bare Ru(0001), (cyclopentadienyl)tris(dimethylamido)hafnium adsorbed on a full inhibitor layer of 1,3-dimethylimidazol-2-ylidene (bound by IMe → C5H7N2* + ½ H2; 3.8 per nm²), less one molecule per cell,, 1.57 nm² cell, gas at 10 Pa
functional: transition-state theory on optB88-vdW//r²SCAN+rVV10
remark: not checked against measurements; with estimated vibrations
log10 θ_mol,eq (fractional, non-reactive) at 250 °C: -3.5

substitutional Pt at the Al site 4.2 Å below the Al/Ru-terminated RuAl(110) surface
functional: rev-vdW-DF2
z(Pt) − z(top atoms of clean surface): -4.20 Å
Pt displacement from the ideal lattice site: 0.01 Å
shortest d(Pt–Ru): 2.61 Å
shortest d(Pt–Al): 2.97 Å
q_Bader(Pt): -0.61 e
maximum host-atom displacement Δr_max: 0.09 Å

a-Al2O3 with an OH site density of 7.2 sites/nm², reaction Mo(CO)6 → Mo(CO)5* + CO at a full inhibitor layer of butylphosphonic acid (bound by BuPO3H2 + OH* → PC4H10O3* + H2O; 5.4 per nm²), less one molecule per cell,, 1.11 nm² cell
functional: ωB97M-V//r²SCAN+rVV10
remark: not checked against measurements; from a constrained structure, not a true saddle; one patch of a glass that a learned potential made; the reference layer relaxed to a lower form; the slab has a lower form
ETS relative to the separated reactants: 4.32 eV
barrier height measured from the adsorbed state: 5.03 eV

wurtzite Al0.67Sc0.33N with Ti on 4.17% of the cation sites and C on 4.17% of the anion sites, stress-free, one quasi-random Al30Sc16Ti2C2N46 cell
functional: PBEsol
low-frequency dielectric constant for E ⊥ c, clamped cell: 10.55
static dielectric constant parallel to c at constant strain, ε∥^S: 15.26

p(2×2)-O/Ir(111) (0.25 ML, fcc hollow), Co atom (in C10H10Co2O4; bonded to 5 C and Co) of reacted dicobalt hexacarbonyl tert-butylacetylene (split into C10H10Co2O4 (on Ir), CO (on Ir and O) and CO2 (with O from the slab, with no bond to the surface)), coverage 0.98 per nm²
functional: PBEsol ΔSCF on r²SCAN+rVV10 geometries
remark: its lab check passed, but had no case like this; its calibration, in a metal, may not carry over; other products may be lower; less sure for a transition metal in a compound
Co 2p3/2 binding energy (referenced to the Fermi level, calibrated to one measured line): 779.05 eV

gas-phase reaction ZrCl3(OSiH3) → ZrCl2(OSiH3) + Cl
functional: ωB97M(2)//PBE0-D3(BJ)
remark: not checked against measurements
bond dissociation enthalpy (BDE) at 298 K: 482.2 kJ/mol

non-crystalline Ga-Zn oxide of metal composition Ga:Zn = 1:5, Zn atom (bonded to 4 O; 3.94 Å from the defect) at an O vacancy holding one H (charge -1; as H on metal; the missing O was bonded to 4 Zn; nearest metals Zn at 1.7 Å, Zn at 2.1 Å, Zn at 2.2 Å, Zn at 2.7 Å and Ga at 3.1 Å)
functional: HSE06 on r²SCAN geometries
remark: such values missed their lab check; a learned potential made the glass; it may ionize in a larger cell; metals trap two of the electrons, and in HSE06 such forms are almost never as stable as charge +1
⁶⁷Zn quadrupolar coupling constant C_Q: -30.6 MHz

(Mg, Si)-codoped w-Al0.75Sc0.25N with Mg on 4.17% and Si on 4.17% of cation sites, stress-free, one quasi-random Al32Sc12Si2Mg2N48 cell
functional: r²SCAN
remark: the same calculation in r2SCAN+rVV10 missed its lab check
squared thickness-mode coupling factor k_t²: 15.2 %

an O vacancy in amorphous In-Zn oxide (In:Zn = 5:1), mean over samples
functional: DD-PBE0 + transition-state theory with r²SCAN prefactors
remark: a learned potential made the glass; not checked against measurements
log₁₀ D_eff (cm² s⁻¹) at 100 °C, accounting for trapping in charge state 0, with the Fermi level at the conduction-band minimum: -17.1
log₁₀ D_eff (cm² s⁻¹) at 200 °C, accounting for trapping in charge state 0, with the Fermi level at the conduction-band minimum: -13.8
log₁₀ D_eff (cm² s⁻¹) at 300 °C, accounting for trapping in charge state 0, with the Fermi level at the conduction-band minimum: -11.6
log₁₀ D_eff (cm² s⁻¹) at 400 °C, accounting for trapping in charge state 0, with the Fermi level at the conduction-band minimum: -10.2

intermediate in the gas-phase oxidative addition of H2 to Ru(C6H6) to give RuH2(C6H6), triplet, with both the old and the new bonds
functional: ωB97X-D3(BJ)
d(H–H) of the breaking bond: 0.88 Å
MBO of the breaking H–H bond: 0.61
internuclear distance R(Ru–H) for the shorter bond formed on going from reactants to products: 1.75 Å
Mayer BO of the shorter Ru-H bond created by the reaction: 0.37
Ru–H distance for the longer bond formed in the reaction: 1.76 Å
Mayer bond order of the longer Ru-H bond formed in the reaction: 0.40

gaseous AsCl2⁺, singlet, cation of: arsenic dichloride
functional: ωB97X-D3(BJ)
centre-to-ligand As–Cl distance: 2.059 Å
chlorine–arsenic–chlorine angle: 102 °

indium gallium zinc oxide (InGaZnO4) (space group P2/m), (H_i–Li_Zn) defect complex, Ga and Zn ordered in rows, charge +1, spin 1/2, about C1 symmetry, nucleus: O with 2 Ga at 1.91 to 2.11 Å and 2 Zn at 1.97 to 2.02 Å, 2.65 Å from the atom with the most spin
functional: PBEsol on HSE06 geometries
¹⁷O isotropic hyperfine coupling constant: -0.92 MHz
¹⁷O dipolar hyperfine coupling T (A∥ = a_iso + 2T): -8.38 MHz
CQ(¹⁷O): -1.97 MHz
N↑ − N↓ in the atom's Voronoi cell: 0.049 electrons

gaseous RuO2Br2, name: dibromodioxoruthenium
functional: B2GP-PLYP-D3(BJ)//ωB97X-D3(BJ)
remark: not checked against measurements; spin-contaminated
ionization energy without geometry relaxation: 10.83 eV
adiabatic ionisation energy: 10.57 eV

polar orthorhombic hafnium(IV) oxide (space group Pca21), P_Hf
functional: DD-RSH-CAM
remark: this method missed its lab check
ε(+/−) − Ev: 4.15 eV
Ec − ε(+/−): 2.95 eV

the gas-phase reaction TaOCl3 → TaOCl2 + Cl
functional: a collision-limit estimate on PBE0-D3(BJ)
remark: not checked against measurements
log₁₀ of the upper-bound high-pressure-limit rate coefficient in s⁻¹ at 200 °C: -34.3
log₁₀ of the upper-bound high-pressure-limit rate coefficient in s⁻¹ at 300 °C: -25.4
log₁₀ of the upper-bound high-pressure-limit rate coefficient in s⁻¹ at 400 °C: -19.1

acetic acid adsorbed on hydroxylated wurtzite ZnO(0001), with 5.6 bridging OH per nm², coverage 0.92 per nm², intact
functional: RPBE-D3//r²SCAN+rVV10
remark: not checked against measurements; the slab has an unscreened polarization field; at best metastable, as a reacted form is lower in r2SCAN+rVV10; a bond of the surface opens
adsorption energy E_ads (negative = exothermic): -1.02 eV

zinc-blende InP (space group F-43m), Ga on P's site, net spin 3 μB at charge +1 and 2 μB at charge 0
functional: HSE06
remark: the same atoms are lower as another defect; the spin is unsure
ε(+/0) − Ev: 0.48 eV
Ec − ε(+/0): 0.87 eV

(-111)-oriented β-ZrF4 surface, reaction Zr(acac)2* + F* + Sn(acac)2(g) → Zr(acac)3* + SnF(acac)(g) at a top Zr atom (originally bonded to 6 F), 1.80 nm² cell
functional: RPBE//r²SCAN+rVV10
remark: not checked against measurements
reaction energy of the ligand's uptake: 0.48 eV

gaseous Ge(dmap)2, dmap: 1-dimethylamino-2-propoxo
functional: PBE0-D3(BJ)
distance from the central Ge to the ligand O atom: 1.870 Å
distance from the central Ge to the ligand N atom: 2.388 Å
IAO charge on the central Ge: 0.66 e
net atomic charge of the central germanium atom by Bader partitioning: 1.25 e

N dopant at the O site of amorphous In-Zn-O with cation ratio In:Zn = 1:3, at an O site originally bonded to Zn at 1.99 Å, Zn at 2.02 Å, In at 2.13 Å, In at 2.30 Å
functional: r²SCAN
remark: a learned potential made the glass; not checked against measurements, and a related check on crystals missed; the RPA puts such levels lower in energy; one site in one model
Ec − ε(+/−): 0.96 eV

gas-phase reaction HfI4 + SiH3OH → Hf(OSiH3)I3 + HI, second reactant: a molecular model of a lone silanol, in its smallest model; surface modeled: silica
functional: PBE0-D3(BJ)//ωB97X-D3(BJ)
remark: not checked against measurements
298 K activation enthalpy for the singlet channel measured from the separated-reactant asymptote: -4.6 kJ/mol

clean Ru(0001) surface versus an a-HfO2 surface with 6.7 OH groups per nm², initial uptake of bis(2,4-dimethylpentadienyl)ruthenium with no inhibitor, precursor at 10 Pa
functional: transition-state theory on r²SCAN+rVV10 (no better than guessing on published processes)
remark: this method missed its lab check on sticking probabilities; first steps on ideal surfaces, not a film's selectivity; one patch of a glass that a learned potential made; the limits are for a further step that takes 1 s or no time; this approach missed its lab check on selectivity; uptake on HfO2 is rough; uptake on Ru(0001) may be too high
lower bound on log10 of the ratio of uptake rates, Ru(0001) to HfO2, at 150 °C: 0.0
upper limit of log10 of the uptake rate on Ru(0001) over that on HfO2 at 150 °C: 6.5

bare cubic TaN(100), distorted, Si atom (bonded to N of the surface) of reacted SiCl4 (split into Si (on N) and 4 × Cl (on Ta)), coverage 0.65 per nm²
functional: RPBE ΔSCF on r²SCAN+rVV10 geometries
remark: not checked against measurements; the thin slab distorts; the surface is metastable, as it has a lower form; the slab is probably too thin, so it may be 0.4 eV off; other products may be lower
Si 2p3/2 BE shift from Si with 4 bonded Cl neighbors in SiCl4 vapor (WF of the adsorbate-free surface added): -5.50 eV

bare W(110), reaction MoCp2H2 → MoH(C5H5)2* + H* (MoCp2H2 = bis(cyclopentadienyl)dihydridomolybdenum) at a full inhibitor layer of acetylacetone (enol) (bound by Hacac → C5H7O2* + ½ H2; 2.7 per nm²), 1.48 nm² cell
functional: r²SCAN+rVV10
remark: not checked against measurements; other bonds change too; the inhibitors move aside, over an unknown barrier
final-state energy with products adsorbed, relative to reactants at infinite separation: 1.84 eV